Relaxed structures from a DFT study of TaF5 adsorbed on Al-terminated Al3Ta(110) precovered with 15.1 F per nm²

They can include metastable forms and reference structures, such as a clean host or a free molecule. Learned potentials proposed many of the starting structures, and made any amorphous part.

A slab (Al66F26Ta19), relaxed in rev-vdW-DF2 with the first 48 atoms held:
111
Lattice="10.8783 0 0 -2.7196 12.8247 0 0 0 27.5" pbc="T T F"
Al 1.36 2.138 6
Al 4.079 2.138 6
Al 6.799 2.138 6
Al 9.518 2.138 6
Al -1.36 6.412 6
Al 1.36 6.412 6
Al 4.079 6.412 6
Al 6.799 6.412 6
Al -1.36 10.687 6
Al 1.36 10.687 6
Al 4.079 10.687 6
Al 6.799 10.687 6
Al 0 0 7.36
Ta 2.72 0 7.36
Al 5.439 0 7.36
Ta 8.159 0 7.36
Ta 0 4.275 7.36
Al 2.72 4.275 7.36
Ta 5.439 4.275 7.36
Al 8.159 4.275 7.36
Al 0 8.55 7.36
Ta 2.72 8.55 7.36
Al 5.439 8.55 7.36
Ta 8.159 8.55 7.36
Al 1.36 2.138 8.72
Al 4.079 2.138 8.72
Al 6.799 2.138 8.72
Al 9.518 2.138 8.72
Al -1.36 6.412 8.72
Al 1.36 6.412 8.72
Al 4.079 6.412 8.72
Al 6.799 6.412 8.72
Al -1.36 10.687 8.72
Al 1.36 10.687 8.72
Al 4.079 10.687 8.72
Al 6.799 10.687 8.72
Ta 0 0 10.079
Al 2.72 0 10.079
Ta 5.439 0 10.079
Al 8.159 0 10.079
Al 0 4.275 10.079
Ta 2.72 4.275 10.079
Al 5.439 4.275 10.079
Ta 8.159 4.275 10.079
Ta 0 8.55 10.079
Al 2.72 8.55 10.079
Ta 5.439 8.55 10.079
Al 8.159 8.55 10.079
Al 6.798 2.137 11.447
Al 1.338 6.394 11.422
Al 1.367 10.668 11.448
Al 1.365 2.112 11.475
Al 4.098 2.095 11.454
Al 9.51 2.162 11.515
Al 4.063 6.357 11.499
Al -1.373 10.686 11.477
Al 6.795 10.722 11.474
Al 6.805 6.413 11.58
Al 9.495 6.445 11.563
Al 4.085 10.685 11.63
Ta 8.176 0.081 12.707
Ta 5.45 4.213 12.717
Ta 0.002 4.291 12.704
Ta 8.175 8.623 12.679
Ta -0.036 12.767 12.735
Al 2.71 4.197 12.811
Al 0.045 8.459 12.804
Ta 2.695 8.462 12.78
Al 5.34 8.463 12.831
Al 10.848 -0.001 12.855
Al 8.161 4.249 12.918
Al 2.734 12.742 12.931
F 6.603 8.956 14.085
Al 3.86 1.998 14.212
Al 6.689 2.158 14.205
Al 1.296 6.336 14.167
Al 1.274 10.709 14.204
F 0.517 2.871 14.312
F -1.762 9.359 14.409
F 4.605 5.173 14.657
Al -1.357 11.197 14.839
Al 6.11 11.404 14.812
Al 3.875 6.913 14.925
Al 1.286 1.336 14.955
Al -1.11 5.316 15.044
Al 3.557 9.568 15.045
Al 9.039 1.157 15.084
Al 6.543 5.446 15.067
F 8.187 6.236 15.204
F 5.279 1.783 15.361
F -0.043 6.745 15.407
F 5.674 7.012 15.458
F 7.773 11.023 15.482
F 2.673 2.267 15.65
F 2.46 6.013 15.609
F 0.073 10.403 15.615
F 2.532 10.893 15.641
F 7.859 2.344 15.664
F 5.09 10.239 15.709
F -0.302 1.425 15.94
F -1.18 12.633 15.996
F 3.606 8.229 16.25
F 5.936 12.614 16.221
F 9.813 4.36 16.411
F 6.471 4.589 16.494
F 8.867 8.255 17.16
F 6.402 8.74 17.966
F -1.878 10.631 18.25
Ta 8.085 9.07 18.678
F 8.872 7.822 19.794
F 7.295 9.948 20.148

A slab (Al66F26Ta19), relaxed in rev-vdW-DF2 with the first 48 atoms held:
111
Lattice="10.8783 0 0 -2.7196 12.8247 0 0 0 27.5" pbc="T T F"
Al 1.36 2.138 6
Al 4.079 2.138 6
Al 6.799 2.138 6
Al 9.518 2.138 6
Al -1.36 6.412 6
Al 1.36 6.412 6
Al 4.079 6.412 6
Al 6.799 6.412 6
Al -1.36 10.687 6
Al 1.36 10.687 6
Al 4.079 10.687 6
Al 6.799 10.687 6
Al 0 0 7.36
Ta 2.72 0 7.36
Al 5.439 0 7.36
Ta 8.159 0 7.36
Ta 0 4.275 7.36
Al 2.72 4.275 7.36
Ta 5.439 4.275 7.36
Al 8.159 4.275 7.36
Al 0 8.55 7.36
Ta 2.72 8.55 7.36
Al 5.439 8.55 7.36
Ta 8.159 8.55 7.36
Al 1.36 2.138 8.72
Al 4.079 2.138 8.72
Al 6.799 2.138 8.72
Al 9.518 2.138 8.72
Al -1.36 6.412 8.72
Al 1.36 6.412 8.72
Al 4.079 6.412 8.72
Al 6.799 6.412 8.72
Al -1.36 10.687 8.72
Al 1.36 10.687 8.72
Al 4.079 10.687 8.72
Al 6.799 10.687 8.72
Ta 0 0 10.079
Al 2.72 0 10.079
Ta 5.439 0 10.079
Al 8.159 0 10.079
Al 0 4.275 10.079
Ta 2.72 4.275 10.079
Al 5.439 4.275 10.079
Ta 8.159 4.275 10.079
Ta 0 8.55 10.079
Al 2.72 8.55 10.079
Ta 5.439 8.55 10.079
Al 8.159 8.55 10.079
Al 6.806 2.131 11.412
Al 1.321 6.431 11.423
Al 1.332 10.677 11.415
Al 1.367 2.118 11.463
Al 4.092 2.1 11.521
Al 9.526 2.178 11.533
Al 4.083 6.391 11.54
Al -1.388 10.685 11.478
Al 6.803 10.724 11.508
Al 6.798 6.409 11.569
Al 9.486 6.463 11.581
Al 4.088 10.701 11.565
Ta 8.2 0.074 12.714
Ta 5.44 4.177 12.696
Ta -0.009 4.343 12.708
Ta 8.151 8.638 12.708
Ta -0.035 12.734 12.692
Al 5.296 8.51 12.836
Al -0.007 8.583 12.778
Ta 2.637 8.556 12.791
Al 0.012 0.118 12.883
Al 8.157 4.254 12.877
Al 2.774 4.472 12.912
Al 2.77 12.659 12.893
Al 6.652 2.048 14.09
Al 1.075 6.431 14.172
F 6.557 8.61 14.151
Al 1.237 10.738 14.205
F 1.103 3.032 14.257
F 3.094 1.329 14.376
F -1.932 9.492 14.468
Al -1.378 11.338 14.817
Al 9.153 1.403 14.944
Al 3.567 7.206 14.924
Al 6.189 11.634 14.93
Al 4.31 3.103 15.033
Al 6.162 5.247 14.959
Al 3.632 9.844 14.955
Al 9.609 5.214 15.106
Al 1.575 1.678 15.279
F -0.349 6.767 15.397
F 5.404 1.732 15.497
F 7.906 2.536 15.52
F 7.811 5.719 15.575
F 2.328 6.133 15.643
F 5.162 6.649 15.572
F 0.008 10.511 15.636
F 2.511 11.042 15.635
F 7.838 11.228 15.644
F 5.161 10.419 15.747
F -0.178 1.768 15.825
F 1.649 0.072 16.042
F 2.803 2.786 16.14
F 8.796 0.115 16.22
F 5.253 4.214 16.229
F 3.553 8.514 16.223
F 9.937 4.318 16.483
F 7.104 8.298 16.994
F -1.569 10.425 18.096
F -1.485 7.781 18.169
Ta 8.051 9.09 18.383
F 6.695 10.403 18.508
F 7.729 8.538 20.121

A slab (Al66F26Ta19), relaxed in rev-vdW-DF2 with the first 48 atoms held:
111
Lattice="10.8783 0 0 -2.7196 12.8247 0 0 0 27.5" pbc="T T F"
Al 1.36 2.138 6
Al 4.079 2.138 6
Al 6.799 2.138 6
Al 9.518 2.138 6
Al -1.36 6.412 6
Al 1.36 6.412 6
Al 4.079 6.412 6
Al 6.799 6.412 6
Al -1.36 10.687 6
Al 1.36 10.687 6
Al 4.079 10.687 6
Al 6.799 10.687 6
Al 0 0 7.36
Ta 2.72 0 7.36
Al 5.439 0 7.36
Ta 8.159 0 7.36
Ta 0 4.275 7.36
Al 2.72 4.275 7.36
Ta 5.439 4.275 7.36
Al 8.159 4.275 7.36
Al 0 8.55 7.36
Ta 2.72 8.55 7.36
Al 5.439 8.55 7.36
Ta 8.159 8.55 7.36
Al 1.36 2.138 8.72
Al 4.079 2.138 8.72
Al 6.799 2.138 8.72
Al 9.518 2.138 8.72
Al -1.36 6.412 8.72
Al 1.36 6.412 8.72
Al 4.079 6.412 8.72
Al 6.799 6.412 8.72
Al -1.36 10.687 8.72
Al 1.36 10.687 8.72
Al 4.079 10.687 8.72
Al 6.799 10.687 8.72
Ta 0 0 10.079
Al 2.72 0 10.079
Ta 5.439 0 10.079
Al 8.159 0 10.079
Al 0 4.275 10.079
Ta 2.72 4.275 10.079
Al 5.439 4.275 10.079
Ta 8.159 4.275 10.079
Ta 0 8.55 10.079
Al 2.72 8.55 10.079
Ta 5.439 8.55 10.079
Al 8.159 8.55 10.079
Al 1.36 6.402 11.427
Al 1.364 10.675 11.397
Al 1.379 2.134 11.47
Al 4.12 2.104 11.456
Al 6.818 2.125 11.461
Al 9.518 2.169 11.543
Al 4.072 6.365 11.507
Al 9.499 6.425 11.49
Al -1.367 10.686 11.509
Al 6.809 10.709 11.472
Al 6.798 6.413 11.572
Al 4.088 10.689 11.602
Ta 8.159 8.565 12.619
Ta 8.206 0.035 12.71
Ta 5.484 4.219 12.719
Ta 0.025 4.329 12.695
Ta -0.004 12.8 12.744
Al -0.002 0.067 12.85
Al 2.747 4.226 12.799
Ta 2.7 8.499 12.822
Al 5.372 8.492 12.827
Al 8.193 4.266 12.934
Al 0.033 8.395 12.878
Al 2.762 12.707 12.952
Al 1.277 10.626 14.049
F 6.697 9.105 14.148
Al 3.9 2.032 14.205
Al 6.779 2.109 14.228
Al 1.383 6.322 14.203
F -1.312 8.582 14.17
F 0.599 2.985 14.331
F 4.721 5.177 14.662
Al 6.399 11.123 14.673
Al 3.97 6.917 14.924
Al -1.083 11.572 14.886
Al 1.302 1.483 15.004
Al 9.061 0.948 15.125
Al -1.039 5.282 15.083
Al 6.641 5.449 15.073
Al 3.542 9.581 15.176
F 8.191 10.791 15.196
F 5.321 1.833 15.327
F 8.281 6.23 15.271
F 5.792 7.033 15.415
F 0.082 6.654 15.499
F 0.08 10.381 15.527
F 2.731 2.376 15.638
F 2.58 5.969 15.597
F 5.147 10.231 15.634
F 7.91 2.171 15.706
F -0.32 1.527 15.896
F 2.639 10.781 16.113
F 6.408 12.299 16.139
F -1.191 12.818 16.15
F 3.72 8.166 16.277
F 9.862 4.292 16.421
F 6.556 4.532 16.458
F 4.044 0 17.206
F 6.651 0.044 17.261
Ta 2.622 11.819 18.149
F 3.948 10.503 18.416
F 1.3 10.513 18.462
F 2.616 12.666 19.787

A slab (Al66F26Ta19), relaxed in rev-vdW-DF2 with the first 48 atoms held:
111
Lattice="10.8783 0 0 -2.7196 12.8247 0 0 0 27.5" pbc="T T F"
Al 1.36 2.138 6
Al 4.079 2.138 6
Al 6.799 2.138 6
Al 9.518 2.138 6
Al -1.36 6.412 6
Al 1.36 6.412 6
Al 4.079 6.412 6
Al 6.799 6.412 6
Al -1.36 10.687 6
Al 1.36 10.687 6
Al 4.079 10.687 6
Al 6.799 10.687 6
Al 0 0 7.36
Ta 2.72 0 7.36
Al 5.439 0 7.36
Ta 8.159 0 7.36
Ta 0 4.275 7.36
Al 2.72 4.275 7.36
Ta 5.439 4.275 7.36
Al 8.159 4.275 7.36
Al 0 8.55 7.36
Ta 2.72 8.55 7.36
Al 5.439 8.55 7.36
Ta 8.159 8.55 7.36
Al 1.36 2.138 8.72
Al 4.079 2.138 8.72
Al 6.799 2.138 8.72
Al 9.518 2.138 8.72
Al -1.36 6.412 8.72
Al 1.36 6.412 8.72
Al 4.079 6.412 8.72
Al 6.799 6.412 8.72
Al -1.36 10.687 8.72
Al 1.36 10.687 8.72
Al 4.079 10.687 8.72
Al 6.799 10.687 8.72
Ta 0 0 10.079
Al 2.72 0 10.079
Ta 5.439 0 10.079
Al 8.159 0 10.079
Al 0 4.275 10.079
Ta 2.72 4.275 10.079
Al 5.439 4.275 10.079
Ta 8.159 4.275 10.079
Ta 0 8.55 10.079
Al 2.72 8.55 10.079
Ta 5.439 8.55 10.079
Al 8.159 8.55 10.079
Al 4.036 2.142 11.436
Al 1.356 6.437 11.424
Al -1.363 10.734 11.4
Al 6.762 2.115 11.491
Al 1.319 2.175 11.453
Al 6.814 6.428 11.545
Al -1.331 6.476 11.519
Al 4.111 10.646 11.499
Al 6.811 10.69 11.464
Al 9.499 2.147 11.572
Al 4.073 6.334 11.557
Al 1.389 10.704 11.556
Ta 5.531 4.225 12.658
Ta 2.774 8.501 12.687
Ta 8.267 8.63 12.692
Ta 5.421 12.798 12.674
Ta 2.603 0.077 12.789
Al 5.239 0.08 12.806
Ta -0.036 4.358 12.797
Al 5.396 8.426 12.822
Al 10.784 0.057 12.881
Al 2.643 4.301 12.887
Al 8.172 4.332 12.855
Al 0.112 8.782 12.919
Al 1.328 6.484 14.125
Al -1.441 10.754 14.131
F 3.566 12.105 14.075
Al 1.11 2.158 14.194
F 3.9 3.542 14.167
F 6.521 9.067 14.264
Al 6.49 10.983 14.343
F 7.715 1.22 14.418
F 8.709 7.632 14.533
Al 3.648 1.622 14.828
Al 6.794 2.732 14.779
Al 3.436 10.129 14.756
Al 6.243 5.461 14.902
Al 9.539 6.082 14.937
Al 3.698 7.435 14.953
Al 9.849 3.407 15.126
Al 0.76 11.787 15.092
F 5.373 1.779 15.395
F 7.946 10.885 15.393
F 0.117 7.015 15.461
F 5.065 10.735 15.46
F 2.585 6.168 15.563
F -0.161 1.943 15.652
F 2.309 2.489 15.657
F 7.811 5.832 15.69
F 5.2 6.7 15.702
F -0.426 10.606 15.737
F 2.191 10.947 15.793
F 8.259 2.993 15.875
F 6.013 4.066 16.009
F 3.614 8.771 16.142
F 3.569 0.317 16.249
F -0.878 4.794 16.268
F 6.791 8.752 17.128
F 9.138 7.65 17.513
F -1.422 10.121 18.438
Ta 8.069 8.896 18.469
F 6.967 10.153 19.34
F 7.972 7.743 19.914

A slab (Al66F26Ta19), relaxed in rev-vdW-DF2 with the first 48 atoms held:
111
Lattice="10.8783 0 0 -2.7196 12.8247 0 0 0 27.5" pbc="T T F"
Al 1.36 2.138 6
Al 4.079 2.138 6
Al 6.799 2.138 6
Al 9.518 2.138 6
Al -1.36 6.412 6
Al 1.36 6.412 6
Al 4.079 6.412 6
Al 6.799 6.412 6
Al -1.36 10.687 6
Al 1.36 10.687 6
Al 4.079 10.687 6
Al 6.799 10.687 6
Al 0 0 7.36
Ta 2.72 0 7.36
Al 5.439 0 7.36
Ta 8.159 0 7.36
Ta 0 4.275 7.36
Al 2.72 4.275 7.36
Ta 5.439 4.275 7.36
Al 8.159 4.275 7.36
Al 0 8.55 7.36
Ta 2.72 8.55 7.36
Al 5.439 8.55 7.36
Ta 8.159 8.55 7.36
Al 1.36 2.138 8.72
Al 4.079 2.138 8.72
Al 6.799 2.138 8.72
Al 9.518 2.138 8.72
Al -1.36 6.412 8.72
Al 1.36 6.412 8.72
Al 4.079 6.412 8.72
Al 6.799 6.412 8.72
Al -1.36 10.687 8.72
Al 1.36 10.687 8.72
Al 4.079 10.687 8.72
Al 6.799 10.687 8.72
Ta 0 0 10.079
Al 2.72 0 10.079
Ta 5.439 0 10.079
Al 8.159 0 10.079
Al 0 4.275 10.079
Ta 2.72 4.275 10.079
Al 5.439 4.275 10.079
Ta 8.159 4.275 10.079
Ta 0 8.55 10.079
Al 2.72 8.55 10.079
Ta 5.439 8.55 10.079
Al 8.159 8.55 10.079
Al 6.803 2.13 11.426
Al 1.326 6.413 11.427
Al 1.358 10.687 11.445
Al 1.378 2.128 11.48
Al 4.088 2.113 11.48
Al 9.523 2.161 11.527
Al 4.066 6.374 11.472
Al 6.821 6.392 11.536
Al -1.391 10.695 11.481
Al 6.784 10.698 11.506
Al 9.505 6.451 11.564
Al 4.07 10.671 11.598
Ta 8.162 0.05 12.703
Ta 5.474 4.222 12.687
Ta 0.028 4.318 12.723
Ta 2.633 8.513 12.714
Ta 8.147 8.596 12.675
Ta -0.043 12.793 12.732
Al 10.843 0.018 12.846
Al 0.013 8.541 12.79
Al 8.198 4.229 12.86
Al 5.283 8.337 12.878
Al 2.711 12.735 12.945
Al 2.796 4.511 12.967
Al 6.71 2.154 14.14
F 6.596 8.616 14.131
Al 3.904 2.183 14.229
Al 1.247 6.494 14.228
Al 1.331 10.691 14.21
F 0.686 2.954 14.3
F -1.779 9.324 14.419
Al -1.386 11.189 14.797
Al 6.047 11.371 14.828
Al 1.325 1.337 14.918
Al 9.023 1.127 15.045
Al 6.329 5.278 14.991
Al 9.661 5.356 14.997
Al 3.576 9.275 15.091
F 7.977 6.114 15.182
F 5.323 1.802 15.34
F -0.292 6.889 15.291
F 7.739 11 15.425
F 7.878 2.362 15.635
F 5.389 6.73 15.621
F 0.066 10.43 15.577
F 2.71 2.215 15.675
F 5.107 10.097 15.675
F 2.567 10.659 15.655
F -0.309 1.48 15.848
F 2.09 6.332 15.919
F 3.996 4.714 15.993
F -1.231 12.619 15.974
F 5.923 12.601 16.223
F 9.743 4.496 16.433
Al 3.796 6.355 16.416
F 3.595 8.175 16.542
F 6.511 4.664 16.729
F 4.394 6.162 18.07
F 6.941 6.728 18.25
F 4.989 3.638 18.622
Ta 6.161 5.088 18.733
F 7.683 4.173 19.213
F 5.681 5.612 20.44

A slab (Al66F26Ta19), relaxed in rev-vdW-DF2 with the first 48 atoms held:
111
Lattice="10.8783 0 0 -2.7196 12.8247 0 0 0 27.5" pbc="T T F"
Al 1.36 2.138 6
Al 4.079 2.138 6
Al 6.799 2.138 6
Al 9.518 2.138 6
Al -1.36 6.412 6
Al 1.36 6.412 6
Al 4.079 6.412 6
Al 6.799 6.412 6
Al -1.36 10.687 6
Al 1.36 10.687 6
Al 4.079 10.687 6
Al 6.799 10.687 6
Al 0 0 7.36
Ta 2.72 0 7.36
Al 5.439 0 7.36
Ta 8.159 0 7.36
Ta 0 4.275 7.36
Al 2.72 4.275 7.36
Ta 5.439 4.275 7.36
Al 8.159 4.275 7.36
Al 0 8.55 7.36
Ta 2.72 8.55 7.36
Al 5.439 8.55 7.36
Ta 8.159 8.55 7.36
Al 1.36 2.138 8.72
Al 4.079 2.138 8.72
Al 6.799 2.138 8.72
Al 9.518 2.138 8.72
Al -1.36 6.412 8.72
Al 1.36 6.412 8.72
Al 4.079 6.412 8.72
Al 6.799 6.412 8.72
Al -1.36 10.687 8.72
Al 1.36 10.687 8.72
Al 4.079 10.687 8.72
Al 6.799 10.687 8.72
Ta 0 0 10.079
Al 2.72 0 10.079
Ta 5.439 0 10.079
Al 8.159 0 10.079
Al 0 4.275 10.079
Ta 2.72 4.275 10.079
Al 5.439 4.275 10.079
Ta 8.159 4.275 10.079
Ta 0 8.55 10.079
Al 2.72 8.55 10.079
Ta 5.439 8.55 10.079
Al 8.159 8.55 10.079
Al 1.345 6.396 11.426
Al 1.364 10.67 11.401
Al 1.369 2.112 11.469
Al 4.108 2.094 11.462
Al 6.799 2.135 11.456
Al 9.508 2.163 11.519
Al 4.06 6.366 11.507
Al 9.492 6.437 11.547
Al -1.374 10.68 11.48
Al 6.797 10.72 11.48
Al 6.8 6.415 11.57
Al 4.089 10.687 11.613
Ta 8.179 0.074 12.709
Ta 5.457 4.228 12.714
Ta 0.007 4.294 12.705
Ta 8.177 8.605 12.666
Ta -0.03 12.762 12.724
Al 2.719 4.199 12.81
Al 0.029 8.411 12.796
Ta 2.681 8.495 12.823
Al 5.331 8.482 12.838
Al 10.852 0.009 12.854
Al 8.163 4.26 12.924
Al 2.741 12.696 12.97
F 6.627 8.901 14.082
Al 1.252 10.638 14.072
Al 3.841 1.991 14.216
Al 6.715 2.144 14.21
Al 1.307 6.329 14.185
F 0.526 2.86 14.292
F -1.678 9.274 14.392
F 4.631 5.177 14.646
Al -1.328 11.171 14.813
Al 6.141 11.358 14.797
Al 1.273 1.323 14.967
Al 3.894 6.915 14.953
Al 9.048 1.116 15.115
Al -1.097 5.295 15.059
Al 6.565 5.445 15.084
F 8.21 6.231 15.25
Al 3.503 9.581 15.192
F 5.276 1.828 15.326
F -0.033 6.727 15.429
F 7.814 10.938 15.392
F 5.693 6.999 15.487
F 2.66 2.255 15.646
F 2.479 5.985 15.602
F 0.144 10.411 15.556
F 7.869 2.309 15.671
F 5.138 10.172 15.669
F -0.297 1.453 15.951
F -1.237 12.594 15.967
F 2.673 10.863 16.089
F 6.051 12.538 16.211
F 3.623 8.174 16.302
F 9.833 4.317 16.407
F 6.479 4.526 16.467
F 1.142 12.718 17.309
F 6.432 0.175 17.482
Ta 2.493 11.755 18.215
F 1.296 10.302 18.364
F 3.932 10.546 18.408
F 2.353 12.437 19.923

A slab (Al66F21Ta18), relaxed in rev-vdW-DF2 with the first 48 atoms held:
105
Lattice="10.8783 0 0 -2.7196 12.8247 0 0 0 27.5" pbc="T T F"
Al 1.36 2.138 6
Al 4.079 2.138 6
Al 6.799 2.138 6
Al 9.518 2.138 6
Al -1.36 6.412 6
Al 1.36 6.412 6
Al 4.079 6.412 6
Al 6.799 6.412 6
Al -1.36 10.687 6
Al 1.36 10.687 6
Al 4.079 10.687 6
Al 6.799 10.687 6
Al 0 0 7.36
Ta 2.72 0 7.36
Al 5.439 0 7.36
Ta 8.159 0 7.36
Ta 0 4.275 7.36
Al 2.72 4.275 7.36
Ta 5.439 4.275 7.36
Al 8.159 4.275 7.36
Al 0 8.55 7.36
Ta 2.72 8.55 7.36
Al 5.439 8.55 7.36
Ta 8.159 8.55 7.36
Al 1.36 2.138 8.72
Al 4.079 2.138 8.72
Al 6.799 2.138 8.72
Al 9.518 2.138 8.72
Al -1.36 6.412 8.72
Al 1.36 6.412 8.72
Al 4.079 6.412 8.72
Al 6.799 6.412 8.72
Al -1.36 10.687 8.72
Al 1.36 10.687 8.72
Al 4.079 10.687 8.72
Al 6.799 10.687 8.72
Ta 0 0 10.079
Al 2.72 0 10.079
Ta 5.439 0 10.079
Al 8.159 0 10.079
Al 0 4.275 10.079
Ta 2.72 4.275 10.079
Al 5.439 4.275 10.079
Ta 8.159 4.275 10.079
Ta 0 8.55 10.079
Al 2.72 8.55 10.079
Ta 5.439 8.55 10.079
Al 8.159 8.55 10.079
Al 6.806 2.131 11.413
Al 1.322 6.431 11.423
Al 1.332 10.677 11.416
Al 1.367 2.118 11.463
Al 4.092 2.1 11.521
Al 9.526 2.178 11.534
Al 4.083 6.392 11.54
Al -1.388 10.686 11.476
Al 6.803 10.724 11.507
Al 6.798 6.408 11.569
Al 9.486 6.463 11.581
Al 4.089 10.701 11.564
Ta 8.199 0.073 12.714
Ta 5.44 4.178 12.695
Ta -0.008 4.344 12.708
Ta 8.151 8.638 12.706
Ta -0.035 12.733 12.694
Al 5.301 8.509 12.838
Al -0.005 8.581 12.778
Ta 2.639 8.557 12.79
Al 0.013 0.118 12.884
Al 8.157 4.254 12.877
Al 2.774 4.469 12.912
Al 2.77 12.657 12.894
Al 6.649 2.049 14.091
Al 1.082 6.431 14.172
F 6.561 8.617 14.16
Al 1.232 10.739 14.211
F 1.104 3.033 14.256
F 3.096 1.329 14.376
F -1.926 9.501 14.452
Al -1.381 11.33 14.823
Al 9.15 1.403 14.942
Al 3.577 7.209 14.923
Al 6.194 11.632 14.928
Al 4.309 3.106 15.034
Al 6.165 5.251 14.959
Al 3.635 9.851 14.951
Al 9.612 5.215 15.101
Al 1.575 1.678 15.278
F -0.338 6.763 15.406
F 5.403 1.736 15.499
F 7.905 2.537 15.518
F 7.814 5.734 15.569
F 2.341 6.132 15.641
F 5.181 6.665 15.573
F 2.511 11.043 15.637
F 7.841 11.244 15.633
F 0.004 10.517 15.652
F -0.18 1.769 15.821
F 5.164 10.423 15.754
F 1.651 0.077 16.047
F 2.802 2.788 16.139
F 8.79 0.115 16.219
F 5.248 4.223 16.226
F 3.555 8.518 16.218
F 9.931 4.325 16.484
